Cu4ZrS4 (I-42m) | r²SCAN | net moment 0.00 μB/atom